Computed values

Au1 Cu1 Rh1 Y1 (Pmmm) by HSE06 -> lowest optical phonon at the zone centre (negative if imaginary) 98.47 cm⁻¹
Ga2NSb (Pmc21), -1.2% uniaxial strain along [100] by r²SCAN -> lowest optical phonon at the zone centre (negative if imaginary) 40.57 cm⁻¹
Al2 As1 In3 N4 (R3m), -3% biaxial strain in the (10-10) plane by PBEsol -> lowest optical phonon at the zone centre (negative if imaginary) 36.17 cm⁻¹
Be1 Mg3 Te4 (I-42m) by MACE-MPA-0 (machine-learned potential) -> lowest optical phonon at the zone centre (negative if imaginary) 60.71 cm⁻¹
S3 Sr1 (Aea2) by PBEsol -> lowest optical phonon at the zone centre (negative if imaginary) 38.04 cm⁻¹
Pd1 Sb1 Zr6 (Pm-3) by PBEsol -> lowest optical phonon at the zone centre (negative if imaginary) 105.9 cm⁻¹, electron-phonon coupling constant λ 0.263, electrons' mean free path at 300 K 4.478 nm
Sc2Ni2Ge (Immm), +1% biaxial strain in the (010) plane by HSE06 -> lowest optical phonon at the zone centre (negative if imaginary) 120.0 cm⁻¹
SrPbCu2As2 (P-3m1), on the lattice of SrBaCu2As2 by PET-OMat-S (machine-learned potential) -> lowest optical phonon at the zone centre (negative if imaginary) 32.15 cm⁻¹